We ran HSE on cubic MgPb₂TeO₆ and found that its calculated energy gap is 3.79 eV.
When antifluorite Mg₂Pb is calculated with MS2, the calculated energy gap is 0.00 eV.
When cubic BaZrO₃ is calculated with PW91, the calculated energy gap is 3.19 eV. In experiments on BaZrO3 (Pm-3m), the band gap is 5.3 eV (cubic perovskite).
When Cs2O [R-3m] is calculated with HSE06@PBE, the calculated energy gap is 1.81 eV. As measured, Cs2O (R-3m) has a band gap of 2.0 eV (n-type).